Simulation summary

Q: What does DFT-PBEsol give for the (010) surface of La2AgF8 (C2/m) (16.9 Å film)?
A: The workfunction is 6.08 eV.

Task: estimate the r²SCAN+rVV10 result for the (10-10) surface of ScZr2Zn6 (P6/mmm) (19.2 Å film).
Answer: surface formation energy 2.05 J m-2

Task: estimate the DFT-PBEsol result for the V_Ge× defect (next to 1 C) in Ge3Si8C (Cm) (36-atom simulation cell).
Answer: density of states within about 0.4 eV of the Fermi energy 0.181 states/eV per atom

Q: What does DFT-PBEsol give for K4Bi3SbS4Se4 (Cm)?
A: The ΔH_mix relative to KBiSSe (Cm) and KSbSSe (Cm) is 2.281 meV/atom.

Task: estimate the DFT-HSE06 result for the (010) surface of MgCd2STe2 (Imm2) (19.9 Å film).
Answer: ionization energy 5.99 eV

Task: estimate the DFT-r2SCAN result for the (100) surface of rubidium copper trichloride (I4/mcm) (14.1 Å thick film).
Answer: surface formation energy 0.16 J m-2

Q: What does DFT-HSE06 give for the Eu_Sr defect in SrBiAs (C2/c) (substituted fraction x = 1/10)?
A: The substitution energy E_sub is -0.09 eV.

Task: estimate the rev-vdW-DF2 result for the (100) surface of Mg2ZnN2 (C2/m) (4.6 Å thick film) (remark: doubtful: it includes the strain energy of another functional's geometry).
Answer: surface formation energy 1.57 J m-2